Compound & Space group & System & Functional & Remark & Result \\
\hline
Ge₅Si₃C₆ & #8 & substitutional As on the Si site (As_Si) (site 3 of 3), substituted fraction x = 1/9 & LDA & - & near-Fermi-level density of states (DOS, window half-width ≈ 0.4 eV) 0.143 states/eV per atom \\
NbTiHf₂N₄ & #119 & neutral N vacancy defect (Vac_N) (next to 3 Hf, 1 Nb and 2 Ti), supercell of 32 atoms & HSE06 & - & near-Fermi-level density of states (DOS, window half-width ≈ 0.4 eV) 0.337 states/eV per atom \\
Sc5Pt4Ga & P4/mmm & - & OFR2 & - & near-Fermi-level density of states (DOS, window half-width ≈ 0.4 eV) 0.580 states/eV per atom \\
Ag5Cu2 & R-3m & Zn substituting for Ag (site 1 of 3), 1 in 20 & PBEsol & doubtful & near-Fermi-level density of states (DOS, window half-width ≈ 0.4 eV) 0.253 states/eV per atom \\
GaPd₈Ge₂ & #71 & - & PBEsol & - & near-Fermi-level density of states (DOS, window half-width ≈ 0.4 eV) 0.361 states/eV per atom \\
Ti12InSn3 & Pmmm & - & LDA & - & near-Fermi-level density of states (DOS, window half-width ≈ 0.4 eV) 1.527 states/eV per atom \\
MgBa₂SbO₆ & #225 & neutral native O interstitial (Oᵢ), supercell of 30 atoms & LDA & - & near-Fermi-level density of states (DOS, window half-width ≈ 0.4 eV) 0.556 states/eV per atom \\
InB₄N₄P & #160 & - & LDA & - & near-Fermi-level density of states (DOS, window half-width ≈ 0.4 eV) 0.138 states/eV per atom \\
Ta4HfB6 & P2/m & - & PBEsol & - & near-Fermi-level density of states (DOS, window half-width ≈ 0.4 eV) 0.181 states/eV per atom \\
InPt₂Ba & #194 & - & LDA & doubtful & near-Fermi-level density of states (DOS, window half-width ≈ 0.4 eV) 0.408 states/eV per atom \\
Pt₄SnSe₁₀ & #164 & substitutional Ga on the Sn site (Ga_Sn), substituted fraction x = 1/4 & rVV10 & - & near-Fermi-level density of states (DOS, window half-width ≈ 0.4 eV) 0.237 states/eV per atom \\
CrTi₅N₆ & #12 & substitutional W on the Ti site (W_Ti) (site 3 of 3), substituted fraction x = 1/15 & r2SCAN & not the ground state & near-Fermi-level density of states (DOS, window half-width ≈ 0.4 eV) 0.387 states/eV per atom; spin polarization P close to the Fermi level -3.08 %; net spin magnetisation per cell 7.154 μB; maximum spin magnetic moment on a single atom 2.460 μB \\